Computed values

SnP2 (P-421m, No. 113), temperature: 900, bands: hse06, carriers: holes, doping: 19 by phonons at Γ and the response to a field (r²SCAN+rVV10) → static dielectric constant used in AMSET 16.4, effective polar phonon energy 31 meV
Te2Se (C2, No. 5), temperature: 300, bands: hse06, carriers: holes, doping: 19 by phonons at Γ and the response to a field (r²SCAN) → static dielectric constant used in AMSET 20.8, effective polar phonon energy 14 meV